DFT results

free pair of neutral cobalt and rhenium atoms, state: lowest found, energy reference: free atoms | scalar-relativistic Hartree-Fock (remark: not checked against measurements) | interaction energy (0.7 Å apart) 713.9 eV | interaction energy (0.8 Å apart) 398.6 eV | interaction energy (0.9 Å apart) 231.5 eV
free pair of neutral zinc and tellurium atoms, state: lowest found, energy reference: free atoms | scalar-relativistic PBE0 (remark: not checked against measurements) | interaction energy (0.7 Å apart) 735.4 eV | interaction energy (0.8 Å apart) 449.0 eV | interaction energy (0.9 Å apart) 272.8 eV | interaction energy (1 Å apart) 166.3 eV | interaction energy (1.1 Å apart) 103.0 eV | interaction energy (1.2 Å apart) 64.94 eV
free pair of neutral chromium and cesium atoms, state: lowest found, energy reference: free atoms | scalar-relativistic PBE0 (remark: not checked against measurements) | interaction energy (0.7 Å apart) 650.2 eV | interaction energy (0.8 Å apart) 408.8 eV | interaction energy (0.9 Å apart) 265.3 eV | interaction energy (1 Å apart) 171.5 eV | interaction energy (1.1 Å apart) 112.3 eV | interaction energy (1.2 Å apart) 75.85 eV
free pair of neutral neon and chlorine atoms, state: lowest found, energy reference: free atoms | scalar-relativistic PBE0 (remark: not checked against measurements) | interaction energy (0.125 Å apart) 8770.9 eV | interaction energy (0.15 Å apart) 6467.2 eV | interaction energy (0.2 Å apart) 3811.2 eV | interaction energy (0.25 Å apart) 2397.2 eV | interaction energy (0.3 Å apart) 1593.2 eV | interaction energy (0.35 Å apart) 1115.7 eV
an isolated pair of neutral C and Al atoms, lowest electronic state found, relative to the separate atoms | scalar-relativistic r²SCAN (remark: not checked against measurements) | interaction energy (0.07 Å apart) 10149.2 eV | interaction energy (0.1 Å apart) 6034.0 eV | interaction energy (0.125 Å apart) 4238.2 eV | interaction energy (0.15 Å apart) 3128.1 eV | interaction energy (0.2 Å apart) 1899.1 eV | interaction energy (0.25 Å apart) 1258.6 eV
free pair of neutral beryllium and nickel atoms, state: lowest found, energy reference: free atoms | scalar-relativistic LDA (remark: not checked against measurements) | interaction energy (1.4 Å apart) -1.358 eV | interaction energy (1.5 Å apart) -2.227 eV | interaction energy (1.6 Å apart) -2.698 eV
free pair of neutral magnesium and aluminum atoms, state: lowest found, energy reference: free atoms | scalar-relativistic MP2 (remark: not checked against measurements) | interaction energy (2.4 Å apart) 0.129 eV | interaction energy (2.6 Å apart) -0.170 eV
free pair of neutral magnesium and gallium atoms, state: lowest found, energy reference: free atoms | scalar-relativistic MP2 (remark: not checked against measurements) | interaction energy (1.8 Å apart) 3.721 eV | interaction energy (2 Å apart) 1.739 eV | interaction energy (2.2 Å apart) 0.583 eV | interaction energy (2.4 Å apart) 0.019 eV | interaction energy (2.6 Å apart) -0.210 eV
free pair of neutral zinc and tin atoms, state: lowest found, energy reference: free atoms | scalar-relativistic MP2 (remark: not checked against measurements) | interaction energy (2.4 Å apart) -0.330 eV
free pair of neutral helium and rubidium atoms, state: lowest found, energy reference: free atoms | scalar-relativistic PBE0 (remark: not checked against measurements) | interaction energy (1.3 Å apart) 9.528 eV | interaction energy (1.4 Å apart) 6.796 eV | interaction energy (1.5 Å apart) 4.821 eV | interaction energy (1.6 Å apart) 3.406 eV | interaction energy (1.8 Å apart) 1.697 eV | interaction energy (2 Å apart) 0.861 eV
free pair of neutral rubidium and cadmium atoms, state: lowest found, energy reference: free atoms | scalar-relativistic r²SCAN (remark: not checked against measurements) | interaction energy (1.3 Å apart) 61.85 eV | interaction energy (1.4 Å apart) 42.76 eV | interaction energy (1.5 Å apart) 29.94 eV | interaction energy (1.6 Å apart) 21.23 eV | interaction energy (1.8 Å apart) 11.14 eV | interaction energy (2 Å apart) 6.178 eV
an isolated pair of neutral V and Pb atoms, lowest electronic state found, relative to the separate atoms | scalar-relativistic LDA (remark: not checked against measurements; lacks spin-orbit coupling, which matters here) | interaction energy (1.6 Å apart) 13.96 eV | interaction energy (1.8 Å apart) 4.666 eV | interaction energy (2 Å apart) 0.319 eV | interaction energy (2.2 Å apart) -1.443 eV | interaction energy (2.4 Å apart) -2.445 eV
free pair of neutral yttrium and zirconium atoms, state: lowest found, energy reference: free atoms | scalar-relativistic PBE0 (remark: not checked against measurements) | interaction energy (1.3 Å apart) 54.72 eV | interaction energy (1.4 Å apart) 35.07 eV | interaction energy (1.5 Å apart) 22.04 eV | interaction energy (1.6 Å apart) 13.35 eV | interaction energy (1.8 Å apart) 3.699 eV | interaction energy (2 Å apart) 0.016 eV
free pair of neutral sodium and potassium atoms, state: lowest found, energy reference: free atoms | scalar-relativistic Hartree-Fock (remark: not checked against measurements) | interaction energy (1.5 Å apart) 11.35 eV | interaction energy (1.6 Å apart) 8.151 eV | interaction energy (1.8 Å apart) 4.473 eV | interaction energy (2 Å apart) 2.698 eV | interaction energy (2.2 Å apart) 1.750 eV | interaction energy (2.4 Å apart) 1.170 eV
free pair of neutral silicon and titanium atoms, state: lowest found, energy reference: free atoms | scalar-relativistic Hartree-Fock (remark: not checked against measurements) | interaction energy (1 Å apart) 75.26 eV | interaction energy (1.1 Å apart) 48.47 eV | interaction energy (1.2 Å apart) 31.84 eV | interaction energy (1.3 Å apart) 21.59 eV | interaction energy (1.4 Å apart) 14.72 eV | interaction energy (1.5 Å apart) 10.10 eV
free pair of neutral boron and tungsten atoms, state: lowest found, energy reference: free atoms | scalar-relativistic LDA (remark: not checked against measurements) | interaction energy (0.15 Å apart) 10797.6 eV | interaction energy (0.2 Å apart) 5941.2 eV | interaction energy (0.25 Å apart) 3609.3 eV | interaction energy (0.3 Å apart) 2352.0 eV | interaction energy (0.35 Å apart) 1594.2 eV | interaction energy (0.4 Å apart) 1107.2 eV
an isolated pair of neutral Kr and W atoms, lowest electronic state found, relative to the separate atoms | scalar-relativistic ωB97M-V (remark: not checked against measurements; lacks spin-orbit coupling, which matters here) | interaction energy (3 Å apart) 0.159 eV | interaction energy (3.25 Å apart) 0.083 eV
free pair of neutral tellurium and barium atoms, state: lowest found, energy reference: free atoms | scalar-relativistic ωB97M-V (remark: not checked against measurements) | interaction energy (0.8 Å apart) 800.8 eV | interaction energy (0.9 Å apart) 516.0 eV | interaction energy (1 Å apart) 338.4 eV | interaction energy (1.1 Å apart) 228.7 eV | interaction energy (1.2 Å apart) 158.8 eV | interaction energy (1.3 Å apart) 112.1 eV
free pair of neutral zinc and rhenium atoms, state: lowest found, energy reference: free atoms | scalar-relativistic LDA (remark: not checked against measurements; lacks spin-orbit coupling, which matters here) | interaction energy (1.6 Å apart) 10.43 eV | interaction energy (1.8 Å apart) 3.918 eV | interaction energy (2 Å apart) 1.336 eV | interaction energy (2.2 Å apart) 0.135 eV | interaction energy (2.4 Å apart) -0.376 eV | interaction energy (2.6 Å apart) -0.516 eV
free pair of neutral carbon and osmium atoms, state: lowest found, energy reference: free atoms | scalar-relativistic LDA (remark: not checked against measurements; lacks spin-orbit coupling, which matters here) | interaction energy (1.4 Å apart) -5.865 eV | interaction energy (1.5 Å apart) -7.746 eV
free pair of neutral helium and tellurium atoms, state: lowest found, energy reference: free atoms | scalar-relativistic CCSD(T) (remark: not checked against measurements) | interaction energy (1.4 Å apart) 4.102 eV | interaction energy (1.5 Å apart) 2.960 eV | interaction energy (1.6 Å apart) 2.262 eV | interaction energy (1.8 Å apart) 1.568 eV | interaction energy (2 Å apart) 1.197 eV | interaction energy (2.2 Å apart) 0.650 eV
free pair of neutral rubidium and osmium atoms, state: lowest found, energy reference: free atoms | scalar-relativistic PBE0 (remark: not checked against measurements; lacks spin-orbit coupling, which matters here) | interaction energy (1.1 Å apart) 143.7 eV | interaction energy (1.2 Å apart) 91.42 eV | interaction energy (1.3 Å apart) 58.66 eV | interaction energy (1.4 Å apart) 37.76 eV | interaction energy (1.5 Å apart) 24.08 eV | interaction energy (1.6 Å apart) 15.02 eV
an isolated pair of neutral Na and P atoms, lowest electronic state found, relative to the separate atoms | scalar-relativistic MP2 (remark: not checked against measurements) | interaction energy (1.4 Å apart) 10.45 eV | interaction energy (1.5 Å apart) 7.773 eV | interaction energy (1.6 Å apart) 5.819 eV | interaction energy (1.8 Å apart) 2.579 eV | interaction energy (2 Å apart) 0.734 eV | interaction energy (2.2 Å apart) -0.396 eV
free pair of neutral beryllium and silver atoms, state: lowest found, energy reference: free atoms | scalar-relativistic CCSD(T) (remark: not checked against measurements) | interaction energy (1.5 Å apart) 2.761 eV | interaction energy (1.6 Å apart) 1.333 eV | interaction energy (1.8 Å apart) -0.236 eV | interaction energy (2 Å apart) -0.836 eV
free pair of neutral technetium and thallium atoms, state: lowest found, energy reference: free atoms | scalar-relativistic Hartree-Fock (remark: not checked against measurements; lacks spin-orbit coupling, which matters here) | interaction energy (1.8 Å apart) 13.18 eV | interaction energy (2 Å apart) 5.996 eV | interaction energy (2.2 Å apart) 2.751 eV | interaction energy (2.4 Å apart) 1.294 eV
an isolated pair of neutral Cu and Sr atoms, lowest electronic state found, relative to the separate atoms | scalar-relativistic PBE0 (remark: not checked against measurements) | interaction energy (2 Å apart) 1.053 eV | interaction energy (2.2 Å apart) -0.183 eV | interaction energy (2.4 Å apart) -0.840 eV
an isolated pair of neutral Se and Rb atoms, lowest electronic state found, relative to the separate atoms | scalar-relativistic Hartree-Fock (remark: not checked against measurements) | interaction energy (0.7 Å apart) 635.2 eV | interaction energy (0.8 Å apart) 388.3 eV | interaction energy (0.9 Å apart) 252.1 eV | interaction energy (1 Å apart) 169.6 eV | interaction energy (1.1 Å apart) 115.3 eV | interaction energy (1.2 Å apart) 78.63 eV
free pair of neutral argon and zirconium atoms, state: lowest found, energy reference: free atoms | scalar-relativistic CCSD(T) (remark: not checked against measurements) | interaction energy (1.4 Å apart) 29.71 eV | interaction energy (1.5 Å apart) 20.79 eV | interaction energy (1.6 Å apart) 14.62 eV | interaction energy (1.8 Å apart) 6.988 eV | interaction energy (2 Å apart) 3.275 eV | interaction energy (2.2 Å apart) 1.585 eV
free pair of neutral cadmium and thallium atoms, state: lowest found, energy reference: free atoms | scalar-relativistic LDA (remark: not checked against measurements) | interaction energy (0.4 Å apart) 8512.6 eV | interaction energy (0.45 Å apart) 5945.3 eV | interaction energy (0.5 Å apart) 4296.1 eV | interaction energy (0.6 Å apart) 2406.5 eV | interaction energy (0.7 Å apart) 1392.1 eV | interaction energy (0.8 Å apart) 827.6 eV
an isolated pair of neutral Sn and Ba atoms, lowest electronic state found, relative to the separate atoms | scalar-relativistic Hartree-Fock (remark: not checked against measurements) | interaction energy (0.8 Å apart) 788.7 eV | interaction energy (0.9 Å apart) 503.0 eV | interaction energy (1 Å apart) 324.6 eV | interaction energy (1.1 Å apart) 214.7 eV | interaction energy (1.2 Å apart) 146.4 eV | interaction energy (1.3 Å apart) 102.3 eV
free pair of neutral titanium and strontium atoms, state: lowest found, energy reference: free atoms | scalar-relativistic MP2 (remark: not checked against measurements; less sure, as one determinant describes the pair poorly) | interaction energy (2.2 Å apart) 2.435 eV | interaction energy (2.4 Å apart) 1.756 eV
free pair of neutral argon and iodine atoms, state: lowest found, energy reference: free atoms | scalar-relativistic Hartree-Fock (remark: not checked against measurements) | interaction energy (2 Å apart) 6.745 eV | interaction energy (2.2 Å apart) 3.715 eV | interaction energy (2.4 Å apart) 2.050 eV | interaction energy (2.6 Å apart) 1.131 eV | interaction energy (2.8 Å apart) 0.621 eV | interaction energy (3 Å apart) 0.338 eV